initially clean cubic TaN(100) after adsorption of 2.6 H atoms per nm², in-plane supercell area: 0.77 nm2
functional: r2SCAN+rVV10
remark: from a provisional projection; r2SCAN+rVV10's magnetism here may be an artefact; the starting surface has a lower form
⟨ICOHP⟩ of H–Ta bonds, added H bound to 1 Ta: -4.03 eV
ICOBI-derived mean bond order of H–Ta bonds formed by added H having 1 Ta in the first coordination shell: 0.74